Calculated properties

* InGa5Sb6 (Pmm2): rev-vdW-DF2 (remark: doubtful: it includes the strain energy of another functional's geometry) formation energy -0.10 eV/atom
* In2Ga2S5Se (C2), -3% uniaxial strain along [100]: SCAN0 theoretical smallest direct gap 2.126 eV